First-principles data

Q: What does r2SCAN-D4//ωB97X-D3(BJ) give for gaseous VO(OH) (name: hydroxooxovanadium) (remark: the singlet is spin-contaminated, so the true gap is probably about twice this)?
A: The singlet energy relative to the triplet (without ZPE) is 0.19 eV.

Task: estimate the ωB97M-V//ωB97X-D3(BJ) result for gaseous ZrCp⁺ (triplet, cation of: (cyclopentadienyl)zirconium) (remark: the singlet is spin-contaminated, so the true gap is probably about twice this).
Answer: singlet energy relative to the triplet (without ZPE) 0.14 eV

Q: What does ωB97M-V//ωB97X-D3(BJ) give for gaseous GeF⁻ (triplet, anion of: fluorogermylidyne radical) (remark: the singlet is spin-contaminated, so the true gap is probably about twice this)?
A: The singlet energy relative to the triplet (without ZPE) is 0.21 eV.

Q: What does B2GP-PLYP-D3(BJ)//ωB97X-D3(BJ) give for gaseous RuH3⁺ (triplet, rearranged, cation of: ruthenium trihydride) (remark: the singlet is spin-contaminated, so the true gap is probably about twice this)?
A: The singlet energy relative to the triplet (without ZPE) is 0.31 eV.

Q: What does r2SCAN-D4//ωB97X-D3(BJ) give for gaseous Mo(CO)(PF3) (name: carbonyl(trifluorophosphine)molybdenum) (remark: the singlet is spin-contaminated, so the true gap may differ much; a ground state's spin is unsure)?
A: The singlet energy relative to the triplet (without ZPE) is 0.09 eV.

Q: What does B2GP-PLYP-D3(BJ)//ωB97X-D3(BJ) give for gaseous MoClBr4⁻ (triplet, anion of: tetrabromochloromolybdenum) (remark: the singlet is spin-contaminated, so the true gap is probably about twice this)?
A: The singlet energy relative to the triplet (without ZPE) is 0.36 eV.

Q: What does ωB97M-V//ωB97X-D3(BJ) give for gaseous NbMe2⁺ (triplet, cation of: dimethylniobium) (remark: the singlet is spin-contaminated, so the true gap is probably about twice this)?
A: The singlet energy relative to the triplet (without ZPE) is 0.26 eV.

Q: What does B2GP-PLYP-D3(BJ)//ωB97X-D3(BJ) give for gaseous Ti(OMe)⁺ (triplet, cation of: methoxotitanium) (remark: the singlet is spin-contaminated, so the true gap is probably about twice this)?
A: The singlet energy relative to the triplet (without ZPE) is 0.45 eV.

Task: estimate the r2SCAN-D4//ωB97X-D3(BJ) result for gaseous TiOF⁻ (triplet, anion of: fluorooxotitanium) (remark: the singlet is spin-contaminated, so the true gap may differ much; a ground state's spin is unsure).
Answer: singlet energy relative to the triplet (without ZPE) 0.09 eV

Task: estimate the B2GP-PLYP-D3(BJ)//ωB97X-D3(BJ) result for gaseous MoO(acac)⁺ (triplet, cation of: (acetylacetonato)oxomolybdenum) (remark: the singlet is spin-contaminated, so the true gap may differ much).
Answer: singlet energy relative to the triplet (without ZPE) 0.26 eV

Task: estimate the PBE0-D3(BJ)//ωB97X-D3(BJ) result for gaseous CoCp(CO)(NH3) (name: ammine(carbonyl)(cyclopentadienyl)cobalt) (remark: a ground state's spin is unsure).
Answer: singlet energy relative to the triplet (without ZPE) 0.14 eV

Task: estimate the ωB97M-V//ωB97X-D3(BJ) result for gaseous Ir(O)H (name: hydridooxoiridium) (remark: the singlet is spin-contaminated, so the true gap may differ much).
Answer: singlet energy relative to the triplet (without ZPE) 0.17 eV

Q: What does ωB97M-V//ωB97X-D3(BJ) give for gaseous Se(SiH3)⁺ (triplet, cation of: (silyl)selenium) (remark: the singlet is spin-contaminated, so the true gap is probably about twice this)?
A: The singlet energy relative to the triplet (without ZPE) is 0.40 eV.

Q: What does ωB97M-V//ωB97X-D3(BJ) give for gaseous Rh(CO)(NH3)⁺ (triplet, cation of: ammine(carbonyl)rhodium) (remark: the singlet is spin-contaminated, so the true gap may differ much; a ground state's spin is unsure)?
A: The singlet energy relative to the triplet (without ZPE) is 0.13 eV.

Task: estimate the r2SCAN-D4//ωB97X-D3(BJ) result for gaseous RhOF2⁻ (triplet, anion of: difluorooxorhodium) (remark: the singlet is spin-contaminated, so the true gap is probably about twice this).
Answer: singlet energy relative to the triplet (without ZPE) 0.25 eV

Q: What does PBE0-D3(BJ)//ωB97X-D3(BJ) give for gaseous As(NH2) (name: amidoarsenic) (remark: the singlet is spin-contaminated, so the true gap may differ much; a ground state's spin is unsure)?
A: The singlet energy relative to the triplet (without ZPE) is 0.13 eV.

Q: What does r2SCAN-D4//ωB97X-D3(BJ) give for gaseous TaHCl⁺ (triplet, cation of: chlorohydridotantalum) (remark: the singlet is spin-contaminated, so the true gap is probably about twice this)?
A: The singlet energy relative to the triplet (without ZPE) is 0.21 eV.

Q: What does PBE0-D3(BJ)//ωB97X-D3(BJ) give for gaseous ReCl4⁺ (triplet, cation of: rhenium tetrachloride) (remark: the singlet is spin-contaminated, so the true gap is probably about twice this)?
A: The singlet energy relative to the triplet (without ZPE) is 0.28 eV.

Task: estimate the ωB97M-V//ωB97X-D3(BJ) result for gaseous Ti(O)H⁻ (triplet, anion of: hydridooxotitanium) (remark: the singlet is spin-contaminated, so the true gap is probably about twice this).
Answer: singlet energy relative to the triplet (without ZPE) 0.09 eV

Q: What does ωB97M-V//ωB97X-D3(BJ) give for gaseous Fe(CO)3 (name: tricarbonyliron) (remark: the singlet is spin-contaminated, so the true gap is probably about twice this)?
A: The singlet energy relative to the triplet (without ZPE) is 0.39 eV.

Q: What does B2GP-PLYP-D3(BJ)//ωB97X-D3(BJ) give for gaseous Ir(OAc) (name: (acetato)iridium) (remark: the singlet is spin-contaminated, so the true gap may differ much; a ground state's spin is unsure)?
A: The singlet energy relative to the triplet (without ZPE) is 0.08 eV.

Q: What does B2GP-PLYP-D3(BJ)//ωB97X-D3(BJ) give for gaseous Rh(C5Me5) (name: (pentamethylcyclopentadienyl)rhodium) (remark: the singlet is spin-contaminated, so the true gap is probably about twice this)?
A: The singlet energy relative to the triplet (without ZPE) is 0.22 eV.

Task: estimate the r2SCAN-D4//ωB97X-D3(BJ) result for gaseous CuFCl⁺ (triplet, cation of: chlorofluorocopper) (remark: the singlet is spin-contaminated, so the true gap is probably about twice this; a ground state's spin is unsure; an electronic state is unsure).
Answer: singlet energy relative to the triplet (without ZPE) 0.19 eV

Task: estimate the B2GP-PLYP-D3(BJ)//ωB97X-D3(BJ) result for gaseous RhOBr2⁻ (triplet, anion of: dibromooxorhodium) (remark: the singlet is spin-contaminated, so the true gap is probably about twice this).
Answer: singlet energy relative to the triplet (without ZPE) 0.25 eV

Q: What does PBE0-D3(BJ)//ωB97X-D3(BJ) give for gaseous Mo(MeCp)2 (name: bis(methylcyclopentadienyl)molybdenum) (remark: the singlet is spin-contaminated, so the true gap is probably about twice this)?
A: The singlet energy relative to the triplet (without ZPE) is 0.27 eV.

Task: estimate the ωB97M-V//ωB97X-D3(BJ) result for gaseous IrMeF3⁻ (triplet, anion of: trifluoro(methyl)iridium) (remark: the singlet is spin-contaminated, so the true gap is probably about twice this).
Answer: singlet energy relative to the triplet (without ZPE) 0.39 eV

Task: estimate the B2GP-PLYP-D3(BJ)//ωB97X-D3(BJ) result for gaseous WH2Cl3⁻ (triplet, anion of: trichlorodihydridotungsten) (remark: the singlet is spin-contaminated, so the true gap is probably about twice this).
Answer: singlet energy relative to the triplet (without ZPE) 0.30 eV

Task: estimate the ωB97M-V//ωB97X-D3(BJ) result for gaseous AgO⁻ (triplet, anion of: silver monoxide) (remark: the singlet is spin-contaminated, so the true gap is probably about twice this).
Answer: singlet energy relative to the triplet (without ZPE) 0.09 eV

Q: What does B2GP-PLYP-D3(BJ)//ωB97X-D3(BJ) give for gaseous WH2F2 (name: difluorodihydridotungsten) (remark: the singlet is spin-contaminated, so the true gap may differ much; a ground state's spin is unsure)?
A: The singlet energy relative to the triplet (without ZPE) is 0.02 eV.

Task: estimate the PBE0-D3(BJ)//ωB97X-D3(BJ) result for gaseous MoOCl(NMe2) (name: chloro(dimethylamido)oxomolybdenum) (remark: the singlet is spin-contaminated, so the true gap may differ much; a ground state's spin is unsure).
Answer: singlet energy relative to the triplet (without ZPE) 0.14 eV

Task: estimate the ωB97M-V//ωB97X-D3(BJ) result for gaseous WO(NH2)⁻ (triplet, anion of: amidooxotungsten) (remark: the singlet is spin-contaminated, so the true gap is probably about twice this; a ground state's spin is unsure).
Answer: singlet energy relative to the triplet (without ZPE) 0.35 eV

Task: estimate the B2GP-PLYP-D3(BJ)//ωB97X-D3(BJ) result for gaseous RhI4⁺ (triplet, rearranged, cation of: rhodium tetraiodide) (remark: the singlet is spin-contaminated, so the true gap is probably about twice this; a ground state's spin is unsure).
Answer: singlet energy relative to the triplet (without ZPE) 0.00 eV